Computed values

Q: What does r2SCAN give for ordered Ba5N2Se0.5S1.5 (P1)?
A: The calculated lowest direct bandgap is 0.972 eV.

Q: What does HSE03 give for CaAg2S2 (P-3m1) (under an applied pressure of 20 GPa)?
A: The calculated lowest direct bandgap is 1.993 eV, the hole eff. mass (directional harmonic avg.) is 0.451 m_0 and the median optical transition energy is 6.478 eV.

Task: estimate the MN15 result for C22H18Cl2N2Pd (P-1) (under an applied pressure of 4 GPa).
Answer: calculated lowest direct bandgap 5.437 eV

Task: estimate the ωB97X result for OsO4 (I-42m) (under an applied pressure of 1 GPa).
Answer: calculated lowest direct bandgap 9.689 eV

Task: estimate the PBEsol+D3(BJ) result for Al2SeSCl2 (Pm).
Answer: calculated lowest direct bandgap 3.454 eV

Q: What does B3PW91 give for K2Cu2TiSe4 (C222)?
A: The calculated lowest direct bandgap is 2.832 eV and the median optical transition energy is 6.476 eV.

Q: What does mBJ give for Sr2GeO2Se2 (C2/m)?
A: The calculated lowest direct bandgap is 2.587 eV.

Task: estimate the LDA result for C18H16Cl2N4O2S2 (P-1).
Answer: calculated lowest direct bandgap 2.390 eV

Task: estimate the HSEsol result for YSeH (P-6m2).
Answer: calculated lowest direct bandgap 2.632 eV and median optical transition energy 5.817 eV

Q: What does HSE06 give for Cu3VS3Te (R3m)?
A: The calculated lowest direct bandgap is 2.157 eV and the hole eff. mass (directional harmonic avg.) is 0.573 m_0.

Task: estimate the HSE06 result for alpha-Bi2O3 (P21/c) (-2% [100] uniaxial strain).
Answer: calculated lowest direct bandgap 3.554 eV
Measurements on unstrained Bi2O3 (β, tetragonal, P-421c) find a band gap of 2.58 eV.

Task: estimate the HSE06 result for Pb2CdBeSe4 (P3m1).
Answer: calculated lowest direct bandgap 1.558 eV

Task: estimate the LC-ωPBE result for SrCd2Br6 (C2/m).
Answer: calculated lowest direct bandgap 9.102 eV

Q: What does DD-r²SCANH give for NiAs-type BaO (P63/mmc)?
A: The calculated lowest direct bandgap is 4.577 eV and the median optical transition energy is 10.03 eV.
In experiments on BaO (NaCl type, Fm-3m), the smallest direct gap is 3.98 eV (single crystal, 2 K, direct gap at X point).

Q: What does revPBE0 give for AlTaO4 (P1)?
A: The calculated lowest direct bandgap is 5.376 eV.

Q: What does r²SCAN+D4 give for SrBi2S4 (R-3m)?
A: The calculated lowest direct bandgap is 1.419 eV.